HSE06 run on Ca2ZrO4 (Pbam, no. 55) finished: lattice parameter a = 5.711 Å, b lattice parameter = 9.878 Å, lattice constant c = 3.281 Å, crystal density = 4.223 g cm⁻³, mean NN distance = 2.171 Å, minimum nearest-neighbour distance = 2.068 Å